Formula, Space group, System, Theory, Remark, Result, experiment
Ga2MnWO8, Cmmm, "(010) facet, slab thickness = 10.0 Å", HSE06, -, calculated E_g 1.98 eV, -
TiAg4, I4/m, -, PBEsol, -, compression modulus 131 GPa, -
Mg2Zn8Se2TeS7, Pm, -, r²SCAN, -, E_form -1.02 eV atom⁻¹, -
Hf4VN4, I4/m, "(110) facet, slab thickness = 14.6 Å", PET-OMat-S (machine-learned potential), -, surface energy γ 2.34 J m⁻², -
lithium yttrium tungstate, P2/c, "S_O (site 3 of 4), with 3.12% sulfur", DD-r²SCANH, -, calculated widest DOS gap near the Fermi level E_F 4.555 eV; calculated electronic gap between occupied and empty levels 4.555 eV, -
IrRh2NiAl4, R-3m, -, MACE-MPA-0 (machine-learned potential), -, E_form -0.93 eV atom⁻¹, -
La2Sc2Ge2N, I4/mmm, "(100) facet, slab thickness = 8.7 Å", HSE06, -, vacuum work function 2.85 eV, -
Ba2TeH2, I4/mmm, "(101) facet, slab thickness = 12.4 Å", HISS+SOC, -, calculated E_g 2.33 eV, -
MgAg8Sn2, C2/m, "(001) facet, slab thickness = 12.7 Å", HSEsol, doubtful: it includes the strain energy of another functional's geometry, surface energy γ 0.92 J m⁻², -
HfZrC2, P3m1, -, HSE06, -, electronic density of states near the Fermi level (within about 0.4 eV) 0.105 states/eV per atom, -
FrK2NbO4, I-42m, -, PBEsol, -, electron effective mass m* 0.51 m_e, -
PtV2Se6, C2/m, "two-dimensional (2D) nanosheet, number of layers: 1", HSE06+D3(BJ), -, calculated E_g 0.00 eV, -
Tl2ZrBr6, R-3, -, r²SCAN+rVV10, -, E_form -1.57 eV atom⁻¹, -
AgCuO2, P2_1/c, "(010) facet, slab thickness = 4.9 Å", r²SCAN, -, vacuum work function 5.15 eV, -
TaNb2Al9, C2/m, -, r²SCAN, -, a 9.365 Å; b-axis length 3.831 Å; cell parameter along the c axis 11.48 Å; theoretical density 5.380 g/cm3; mean NN distance 2.708 Å; β angle of the conventional unit cell 114.0 deg, -
Ge5Si, C2, -, PBEsol, -, calculated widest DOS gap near the Fermi level E_F 0.574 eV; calculated electronic gap between occupied and empty levels 0.574 eV, -
mercuric bromide, P-3m1, "two-dimensional (2D) nanosheet, 2-layer slab", HSE06+D3, -, calculated smallest direct gap 2.956 eV, "bulk HgBr2 (Cmc21): band gap = 3.5 eV (end member of Hg(Br,I)2 series)"
WRh3, P6_3/mmc, "Ag_W, 1/6 substitution", r²SCAN, -, electronic density of states near the Fermi level (within about 0.4 eV) 0.798 states/eV per atom, -
Zr3CoBi, P21/m, "(100) surface, 13.5 Å film", optB86b-vdW, -, electronic density of states near the Fermi level (within about 0.2 eV) 0.971 states/eV per atom, -
Sr2Pt4Zn3In, P-4m2, "v_Sr[0], 30-atom supercell, elemental reference states", OFR2, doubtful: it includes the strain energy of another functional's geometry, formation enthalpy 3.83 eV, -
HgGe2S2, R-3m, "(11-20) facet, slab thickness = 5.4 Å", r²SCAN, -, calculated smallest direct gap 1.346 eV, -
Mg3SeTe2, Cc, "(010) facet, slab thickness = 13.3 Å", WC, -, calculated smallest direct gap 2.507 eV, -
Nb3CN2, P-62m, "(10-10) facet, slab thickness = 4.4 Å", N12, -, vacuum work function 3.42 eV, -
La6SeSO6, R3, -, SevenNet-0 (machine-learned potential), -, E_form -3.10 eV atom⁻¹, -